Computed values

[RPBE on r²SCAN+rVV10 geometries] Ti on free-standing pristine 1L h-BN under +4% biaxial strain (tensile) (remark: the same calculation in r2SCAN+rVV10 missed its lab check): binding energy (at its deepest site, against the free atom, positive if bound) = 0.59 eV, energy relative to the free atom (at the transition state for passing through) = 2.63 eV
[harmonic transition-state theory on rev-vdW-DF2] the reaction CH3N(C)CCHN(CH2)CH2* → CH2N(CH2)CHC* + CH3NC* on Ni-terminated δ-Ni2Si(100) (axes b < a < c) (remark: this method missed its lab check on barriers): log10 of the forward rate constant in s⁻¹ (200 °C) = 3.2, log10 of the forward rate constant in s⁻¹ (300 °C) = 5.1, log10 of the forward rate constant in s⁻¹ (400 °C) = 6.4, log10 of the backward rate constant in s⁻¹ (300 °C, per site at unit coverages) = 2.3
[HSE06] cubic BAs [F-43m], interstitial N, in the lowest form on its migration path (remark: a rival form or path lies close; not checked against measurements): relaxation volume (charge -1, Fermi level at the valence band top) = 11.6 Å³, relaxation volume (charge -1, Fermi level at the conduction band bottom) = 12.7 Å³
[HSE06 on r²SCAN geometries] amorphous InGaZnO4 (cooled at 3 K/ps), Ga atom (bonded to 5 O; 3.88 Å from the defect) at an O vacancy (charge +2; the missing O was bonded to 1 In, 1 Ga and 2 Zn; nearest metals Zn at 2.2 Å, In at 2.5 Å, Ga at 2.7 Å, Zn at 3.0 Å and In at 3.5 Å) (remark: such values missed their lab check; a learned potential made the glass; includes a lasting rearrangement of the glass): quadrupole coupling C_Q of ⁷¹Ga = 17.9 MHz
[LAK ΔSCF on r²SCAN geometries] amorphous In-Ga-Zn oxide (In:Ga:Zn = 2:1:2), In atom (with a share of the trapped electrons; neighbours O at 2.20, 2.24, 2.24, 2.32 and 2.39 Å; nearest metal Zn at 2.87 Å; 1.86 Å from the defect) at an O vacancy (charge 0; the missing O was bonded to 2 In, 1 Ga and 1 Zn; nearest metals Zn at 1.5 Å, In at 1.9 Å, Ga at 2.5 Å, In at 2.6 Å and Zn at 3.1 Å) (remark: not checked against measurements; a learned potential made the glass): core-level In 3d binding-energy shift (relative to its element's mean in the defect-free film) = -0.12 eV
[ωB97M-V//r²SCAN+rVV10] β-ZrF4(-111), reaction Zr(NMe2)* + 3 F* → Zr vacancy + ZrF3(NMe2)(g) at a top Zr atom (originally bonded to 6 F), 1.80 nm² cell (remark: not checked against measurements): desorption energy of the etch product = 3.07 eV
[ωB97M-V//r²SCAN+rVV10] amorphous HfO2 film surface with an areal OH density of 6.7/nm², reaction O-[C3H7Cl2Si]* + Hf(NMe2)4 → O-Hf(NMe2)3* + [C3H7Cl2Si]NMe2* (Hf(NMe2)4 = tetrakis(dimethylamido)hafnium) at a full inhibitor layer of trichloro(propyl)silane (bound by Si(nPr)Cl3 + H* → SiC3H7Cl2* + HCl; 2.5 per nm²), cell footprint 1.19 nm² (remark: not checked against measurements; one patch of a glass that a learned potential made; other bonds change too): reaction energy (from the separated reactants to the adsorbed products) = -0.44 eV
[LC-ωPBE-D3(BJ)/SMD//B3LYP-D4] hydrolysis of the Si–O bond of Si(CH3)2(OH)-OSi(OH)3 (a low-k organosilicate cluster model) in aqueous solution, extra explicit H2O: 3, medium: pure water, mechanism: associative (remark: this method missed its lab check): Gibbs energy barrier at 25 °C (largest rise from the reactants or any minimum reached first) = 130.2 kJ/mol, log10 of the Eyring rate per bond in s⁻¹ (25 °C, in pure water) = -10.0
[HSE06] vacant O site near the interface of orthorhombic-phase Hf0.5Zr0.5O2(100) on amorphous Al2O3, site with 2 Al, 1 Hf and 1 Zr neighbors in amorphous Al2O3, 0.0 Å away from interface 1 (remark: one site in one model; a lower structure may be missing; this method missed its lab check; includes rebonding): vertical level above valence band of orthorhombic Hf0.5Zr0.5O2 (charge +2 to +1) = 5.62 eV, relaxation energy after the vertical transition (charge +2 to +1) = 1.39 eV, vertical level above valence band of orthorhombic Hf0.5Zr0.5O2 (charge +1 to +2) = 2.78 eV, relaxation energy after the vertical transition (charge +1 to +2) = 1.45 eV, mass-weighted displacement ΔQ between the charge states (+2/+1) = 7.8 amu^½ Å
[HSE06] α-quartz GeO2 [P3121], interstitial Ti atom (Ti_{i}), each chemical potential set to the energy per atom of the pure element (remark: a lower state may be missing; a hybrid suits this metal reservoir poorly; not checked against measurements): formation energy with Fermi level in mid gap = -3.20 eV, most stable charge with Fermi level in mid gap = 2 e, formation energy with Fermi level at valence band top (charge +4) = -12.47 eV, formation energy with Fermi level at valence band top (charge +3) = -11.10 eV, formation energy with Fermi level at valence band top (charge +2) = -9.05 eV, formation energy with Fermi level at valence band top (charge +1) = -5.56 eV
[CCSD(T)//ωB97X-D3(BJ)] gas-phase dissociative ionization e⁻ + ZnMe(iPr) → Zn(iPr)⁺ + CH3 + 2 e⁻ (remark: not checked against measurements): thermochemical threshold energy at 0 K = 9.84 eV
[transition-state theory on HSE06-D3(BJ)//r²SCAN+rVV10 with a CCSD(T) cluster correction] Si(111), with one F on each top Si atom, etch step (*Si)3Si• + SF6(g) → (*Si)3SiF + SF5(g) (the dangling bond taking F from SF6), 1.15 nm² cell (remark: this method missed its lab check on barriers; semilocal DFT tends to lower or remove radicals' barriers): log10 of the rate of crossing the barrier in s⁻¹ (from the gas at 1 Torr, per free site, 25 °C) = -10.4, log10 of the rate of crossing the barrier in s⁻¹ (from the gas at 1 Torr, per free site, 250 °C) = -4.4, log10 of the rate of crossing the barrier in s⁻¹ (from the gas at 1 Torr, per free site, 600 °C) = -0.9, log10 of the rate constant of crossing the barrier in s⁻¹ (from the adsorbed state, 25 °C) = -2.3, log10 of the rate constant of crossing the barrier in s⁻¹ (from the adsorbed state, 250 °C) = 4.4